Computed values

- ScZn3 (space group No. 194): DFT (PBEsol) density of electronic states g(E) within roughly 0.2 eV on either side of the Fermi level 0.475 states/eV per atom
- Fe4CoNi3 (space group P4mm): revPBE density of electronic states g(E) within roughly 0.2 eV on either side of the Fermi level 0.955 states/eV per atom, electron spin polarization in an energy window around EF -53.75 %, maximum site-projected spin moment 2.549 μ_B
- MoN2Ti (space group No. 194), 12 GPa: DFT (r2SCAN) density of electronic states g(E) within roughly 0.2 eV on either side of the Fermi level 0.585 states/eV per atom
- Li2InPb (space group Fm-3m): DFT (PBE) (remark: doubtful) density of electronic states g(E) within roughly 0.2 eV on either side of the Fermi level 0.393 states/eV per atom, ⟨vF⟩ 10.46 10⁵ m/s